Computed values

vacuum-separated HfO$_2$ (110) slab containing 16 cation layers and constructed from the monoclinic structure (space group P21/c), zero adsorbate coverage
functional: r²SCAN+rVV10
remark: not checked against measurements
mean bond length of O bound to 2 cations (at the surface): 1.98 Å
mean Bader charge of O bound to 2 cations (at the surface): -1.25 e
mean bond length of O bound to 3 cations (at the surface): 2.10 Å
mean Bader charge of O bound to 3 cations (at the surface): -1.31 e

vacuum-separated Hf$_{0.5}$Zr$_{0.5}$O$_2$ ($\bar{1}$01) slab containing 5 cation layers and constructed from the monoclinic structure (space group P21/c), alternating Hf/Zr atomic layers, clean surfaces
functional: r²SCAN+rVV10
remark: not checked against measurements
mean bond length of O bound to 2 cations (at the face with the lower vacuum level): 2.02 Å
mean Bader charge of O bound to 2 cations (at the face with the lower vacuum level): -1.27 e
mean bond length of O bound to 3 cations (at the face with the lower vacuum level): 2.12 Å
mean Bader charge of O bound to 3 cations (at the face with the lower vacuum level): -1.30 e

6-cation-layer rutile (P42/mnm) TiO$_2$(100) slab in vacuum, 2×2 surface unit cell, area 54 Å², H$_2$O adsorbed on both sides, 3 on each
functional: r²SCAN+rVV10
remark: not checked against measurements
mean bond length of O bound to 2 cations (at the surface): 1.87 Å
mean Bader charge of O bound to 2 cations (at the surface): -1.13 e
mean bond length of O bound to 3 cations (at the surface): 1.98 Å
mean Bader charge of O bound to 3 cations (at the surface): -1.20 e
mean bond length of H2O bound to 1 cation (at the surface): 2.20 Å
mean Bader charge of H2O bound to 1 cation (at the surface): 0.03 e

a free-standing (001) film of 6 cation layers cut from polar orthorhombic (Pca21) ZrO2, polar axis c, at +1.5% biaxial strain, bare, faces named by its polarization as cut
functional: r²SCAN+rVV10
remark: not checked against measurements; the film left that phase as it relaxed, and what it became depends on the search
mean bond length of O bound to 2 cations (at the polarization's positive face): 1.97 Å
mean Bader charge of O bound to 2 cations (at the polarization's positive face): -1.21 e
mean bond length of O bound to 4 cations (at the polarization's positive face): 2.25 Å
mean Bader charge of O bound to 4 cations (at the polarization's positive face): -1.39 e

16-cation-layer rutile (P42/mnm) GeO$_2$(001) slab in vacuum, zero adsorbate coverage
functional: r²SCAN+rVV10
remark: not checked against measurements
mean bond length of O bound to 2 cations (at the surface): 1.88 Å
mean Bader charge of O bound to 2 cations (at the surface): -1.17 e

a free-standing (10-10) film of 12 cation layers cut from α (corundum, R-3c) Al2O3, indexed on a 4.8 × 4.8 × 13.0 Å cell, at -2% biaxial strain, bare
functional: r²SCAN+rVV10
remark: not checked against measurements
mean bond length of O bound to 2 cations (at the surface): 1.75 Å
mean Bader charge of O bound to 2 cations (at the surface): -1.63 e
mean bond length of O bound to 3 cations (at the surface): 1.86 Å
mean Bader charge of O bound to 3 cations (at the surface): -1.66 e